Computed values

AsCu3 (space group Pm-3m, no. 221) was studied in WC (remark: doubtful), where its mean Fermi velocity equals 9.271 10⁵ m/s.
Within rev-vdW-DF2, YPo (space group P63/mmc) (remark: doubtful) is found to have a mean Fermi velocity of 3.760 10⁵ m/s.
Within DFT-PBEsol, CoRh (space group P4/nmm, no. 129) is found to have a mean Fermi velocity of 3.065 10⁵ m/s, a spin polarisation near the Fermi level of -8.03 %, a shear modulus (Hill average) of 138.6 GPa, a Young's modulus (Hill average) of 351.3 GPa, an elastic constant C11 of 466.4 GPa and an elastic constant C12 of 120.0 GPa.
L12 Ni3Sn (space group Pm-3m, no. 221) (+1.2% [001] uniaxial strain) was studied in DFT-PBEsol, where its mean Fermi velocity equals 1.505 10⁵ m/s, its energy relative to the unstrained cell equals 0.923 meV/atom and its uniaxial stress, positive in tension equals 2.096 GPa.
Within DFT-PBEsol, Sc2CoPb (space group P4/mmm) is found to have a mean Fermi velocity of 4.215 10⁵ m/s, a spin polarisation near the Fermi level of -2.33 %, a magnetocrystalline anisotropy (positive for an easy axis) of 0.000 meV/atom, a magnetocrystalline anisotropy per volume (positive for an easy axis) of -0.001 MJ/m³ and an orbital moment of the most magnetic element of 0.035 μB.
Within DFT-r2SCAN, CeN (space group Fm-3m) (+1% biaxial strain in the (111) plane, other dimensions held) is found to have a mean Fermi velocity of 2.175 10⁵ m/s, an energy relative to the unstrained cell of 3.006 meV/atom and a mean in-plane stress, positive in tension of 3.561 GPa.
ordered EuS0.5Te0.5 (space group P4/mmm, no. 123) (+1% [100] uniaxial strain) was studied in DFT-r2SCAN, where its mean Fermi velocity equals 0.431 10⁵ m/s, its spin polarisation near the Fermi level equals 99.15 %, its largest spin moment on one atom equals 6.553 μB, its energy relative to the unstrained cell equals 0.528 meV/atom and its uniaxial stress, positive in tension equals 0.667 GPa.
Within WC, ordered Mg0.5Zn0.5Ag (space group P4/mmm, no. 123) (remark: doubtful) is found to have a mean Fermi velocity of 12.40 10⁵ m/s.
Within LAK, YSb (space group Pm-3m) (on the lattice of LaSb) (remark: doubtful) is found to have a mean Fermi velocity of 3.729 10⁵ m/s.
CoCuNiW (space group F-43m, no. 216) (at the lattice parameters of WRhCoCu) was studied in WC, where its mean Fermi velocity equals 2.257 10⁵ m/s and its spin polarisation near the Fermi level equals -18.76 %.
Within PBEsol+SOC, Np (space group P4/nmm, no. 129) (remark: doubtful) is found to have a mean Fermi velocity of 1.671 10⁵ m/s.
Within DFT (LDA), CsCl-type InPd (ε_biax = +3.6% in the (110) plane) (remark: doubtful) is found to have a mean Fermi velocity of 9.548 10⁵ m/s.
Within DFT-r2SCAN, AlPbZnZr (space group Pmmm, no. 47) (remark: doubtful) is found to have a mean Fermi velocity of 6.245 10⁵ m/s.
Within WC, HgTe (space group P6_3/mmc, no. 194) (at p = 0.5 GPa) (remark: doubtful) is found to have a mean Fermi velocity of 3.495 10⁵ m/s.
MoTaW2 (space group Fm-3m, no. 225) was studied in DFT-PBEsol (remark: doubtful), where its mean Fermi velocity equals 8.068 10⁵ m/s.
Within r2SCAN+SOC, InW3 (space group P4/mmm, no. 123) (remark: doubtful) is found to have a mean Fermi velocity of 3.891 10⁵ m/s.